First-principles data

At the PET-OMat-S (machine-learned potential) level, tetragonal ZrNbCN (space group P4/mmm) ((001) biaxial strain, ε = +1.2%) (remark: without LO-TO splitting) shows a highest optical phonon frequency at Γ of 568 1/cm.
According to DFT-PBE, a sheet of Sb2Se2Te (both in-plane lattice constants changed by -1.5%) (remark: without LO-TO splitting) has a highest optical phonon frequency at Γ of 196 1/cm.